- reaction [CH3][N]1[SiH]2[N]([CH3])[C]12[CH3]* → cyclo[C(CH3)N(CH3)SiHN(CH3)]* on Co(0001): rev-vdW-DF2 (remark: not checked against measurements) Δ$_{r}$E for separately adsorbed species 0.26 eV
- alpha-AlF$_{3}$ (01-12), 5-fold coordinated site, ligand transfer F* + SiHCl(CH3)2 → Cl* + SiHF(CH3)2, which hands Cl to a top Al atom (originally bonded to 5 F), 1.92 nm² surface cell: ωB97M-V//r2SCAN+rVV10 (remark: not checked against measurements; the ligand ends on another atom) ΔE (most strongly bound state found → separated products) 1.67 eV
- decomposition of Al(CH$_{3}$O)I$_{2}$* to AlI$_{2}$* + CH$_{3}$O* on D0₂₃-structured (I4/mmm) ZrAl$_{3}$(110) with Al termination: RPBE//rev-vdW-DF2 (remark: this method puts whole depositions too far uphill) Δ$_{r}$E for separately adsorbed species 0.16 eV
- NH$_{3}$(ads) → NH$_{2}$(ads) + H(ads) on Ru(0001) with 1.3 nm⁻² of preadsorbed 1,5-cyclooctadiene, 1.59 nm² cell, cod: 1,5-cyclooctadiene: r2SCAN+rVV10//rev-vdW-DF2 (remark: not checked against measurements) Δ$_{r}$E for separately adsorbed species -0.30 eV
- the reaction HfH(cyclo[CCHCHCHCH])Cp(NH)* → HfHCp(NH)* + cyclo[CCHCHCHCH]* on Hf/N-terminated HfN(100): optB88-vdW//rev-vdW-DF2 (remark: this method puts whole depositions too far uphill) Δ$_{r}$E for separately adsorbed species 0.67 eV
- amorphous silicon oxycarbide with 9% C and no H (modelled as Si42C10O64), reaction Si-O + HBr → Si-Br + H-O of one molecule with one Si-O bond, lowest found in a search over such bonds: r2SCAN on r2SCAN+rVV10 geometries (remark: the same calculation in r2SCAN+rVV10 missed its lab check on reaction energies; the glass is a bond-switching model) energy of the product minus that of the free molecule plus the empty glass -0.78 eV
- dissociation of adsorbed HCl into adsorbed Cl and H on Si/Ti-terminated Ti$_{5}$Si$_{3}$(0001): r2SCAN+rVV10//rev-vdW-DF2 (remark: not checked against measurements; run without spin, with rev-vdW-DF2's change with spin added; the program warned about an electronic state) Δ$_{r}$E for separately adsorbed species -3.88 eV
- dissociation of adsorbed Al(N(CH$_{3}$)$_{2}$)2(Cp) into Al(N(CH$_{3}$)$_{2}$)2 and Cp, both adsorbed, on Al-terminated Ni$_{2}$Al$_{3}$(10-11): optB88-vdW//rev-vdW-DF2 (remark: this method puts whole depositions too far uphill; an adsorbate's ring lies on the surface, and has nearly left its metal) Δ$_{r}$E for separately adsorbed species -0.32 eV
- adsorbed-state dissociation Ru(CH$_{3}$C(O)CHC(CH$_{2}$)O)* → Ru* + CH$_{3}$C(O)CHC(CH$_{2}$)O* on RuAl(110) terminated by both Al and Ru: rev-vdW-DF2 (remark: this method puts whole depositions too far uphill) Δ$_{r}$E for separately adsorbed species 0.28 eV
- H abstraction from N$_{2}$H$_{4}$* to give NH$_{2}$NH* and H* on Mo(321) bearing 1.2 PhEt per nm², 1.67 nm² cell, PhEt: ethylbenzene: r2SCAN+rVV10//rev-vdW-DF2 (remark: not checked against measurements) Δ$_{r}$E for separately adsorbed species -1.38 eV
- bare Ge(100), with buckled dimers (p(2×2)), reaction SiCl3* → SiCl2* + Cl* (further dissociation; following Si2Cl6 → SiCl3* + SiCl3*; the grafted Si is bonded to one Ge of the surface; SiCl3 = trichlorosilyl), 1.28 nm² cell: HSE06-D3(BJ)//r2SCAN+rVV10 (remark: not checked against measurements) ΔE$_{rxn}$ 0.25 eV, reaction energy to the product at the most stable site found -0.06 eV
- reaction Al(C2H5)(EtCp)* → Al(C2H5)* + (EtCp)* on Al-terminated NiAl(100): r2SCAN+rVV10//rev-vdW-DF2 (remark: this method puts whole depositions too far uphill; an adsorbate's ring lies on the surface, and has nearly left its metal) Δ$_{r}$E for separately adsorbed species -1.35 eV
- reaction Al(CH3CH(CH2)CH3)2(acac)* → Al(CH3CH(CH2)CH3)(acac)* + CH3CH(CH2)CH3* on Al/Cu-terminated η2-CuAl(001) (axes b < c < a), acac: acetylacetonate: RPBE//rev-vdW-DF2 (remark: this method puts whole depositions too far uphill) Δ$_{r}$E for separately adsorbed species -0.71 eV
- 2×1-reconstructed Ge(001), otherwise H-terminated, reaction Br* + H* → HBr(g) (recombinative desorption) at neighbouring atoms of two dimers in one row (Ge-Br and Sn-H), 2.56 nm² surface cell: HSE06-D3(BJ)//r2SCAN+rVV10 with a ωB97M-V cluster correction (remark: not checked against measurements) E$_{rxn}$ to fully separated products 2.26 eV, ΔE$_{rxn}$ (adsorbed products, before desorption) 1.83 eV, energy required to desorb the gaseous product 0.43 eV
- otherwise clean (110)-oriented GaSb surface, reaction AsH2* → AsH* + H* (decomposition of an adsorbed fragment; the group's H moves to a surface Sb atom that is three or more bonds from its site, and its As atom bonds to a surface Ga atom that is two bonds from its site) at two bonded surface atoms (Ga-AsH2 and Sb-H), 1.58 nm² surface cell: HSE06-D3(BJ)//r2SCAN+rVV10 (remark: not checked against measurements; the surface rearranged as it relaxed) ΔE$_{rxn}$ 1.39 eV, reaction energy to the product at the most stable site found 0.39 eV
- reaction Si3H8* → SiH3SiH2SiH2* + H* on Si-terminated PtSi(011) (axes b < a < c) precovered with 3.8 CH3 per nm², surface cell area 1.58 nm²: optB88-vdW//rev-vdW-DF2 (remark: not checked against measurements) Δ$_{r}$E for separately adsorbed species -1.27 eV